DFT results

PaSn4 in I4/m, (110) surface by DFT (r2SCAN) -> γ_surf 0.61 J/m²
MgB₁₂C₂ in C2/c, temperature: 300 by Boltzmann equation in PET-MAD, on a structure that the potential relaxed and DFT didn't -> mean lattice thermal conductivity κ_L at room temperature (BTE, machine learning potential) 39.68 W/mK, κ_L along the highest-κ_L direction (BTE, MLIP, 300 K) 48.91 W/mK, LTC in the most thermally resistive direction at room temperature from the phonon Boltzmann equation with MLIP force constants 33.75 W/mK, max-to-min anisotropy ratio of the phonon thermal conductivity at room temperature from BTE calculations with a machine-learned force field 1.45, MLIP-BTE average κ_lat at room temperature with no isotope scattering 44.74 W/mK, mode-averaged relative phonon linewidth ⟨Γ/ω⟩ (MLFF + BTE, 300 K) 0.35 %
Mg₂Zr₂(TeO₆)(BO₃)₂ in C2, temperature: 300 by hybrid DFT (HSE06) -> BTE-predicted c-direction phonon thermal conductivity κ_ph at room temperature in HSE06 6.97 W/mK
LaBiO₄ in Cmc2₁ by QSGW -> theoretical electronic band gap 3.74 eV
LuVRh₂SbAs in P4̄m2 by DFT (r2SCAN) -> K_0 146 GPa
PtSbAs in P2₁3, carriers: holes, per-atom: 0.05 by DFT (r2SCAN) -> SC transition temperature (r2SCAN, hole-doped, 0.05 h⁺/atom) 0.0 K, r2SCAN superconducting transition temperature from anisotropic theory with 0.05 holes per atom 0.0 K, r2SCAN λ_ep at a hole doping of 0.05 h⁺/atom 0.31, r2SCAN ω_ln for hole doping of 0.05 per atom 16.5 meV
MnFeSi₂ in P2₁, (010) slab by DFT (r2SCAN) -> γ_surf 1.88 J/m²
Cu₂Ti₅Nb₄O₂₁ in C2 by HSE06, of the electrons alone, at long wavelengths -> refraction index 2.206, birefringence 0.145